First-principles data

With HSE06 ΔSCF on r²SCAN+rVV10 geometries, we obtain for a surface Hf atom (bonded to 6 O; 0.8 Å below the adsorbate-free surface's top heavy atom) beside intact adsorbed CHF3 on pristine (001) facet of m-HfO<sub>2</sub> (coverage 0.95 per nm²) (remark: its lab check passed, but had no case like this; the surface is metastable, as it has a lower form; its calibration, in a metal, may not carry over; a bond of the surface opens; less sure for a transition metal in a compound) a BE(Hf 4f7/2) relative to E<sub>vac</sub> of the surface prior to adsorption (single-line experimental calibration) of 21.89 eV.